Simulation summary

* monoclinic SnPt2Se6 (C2/m, no. 12): HISS+SOC calculated bandgap energy 0.88 eV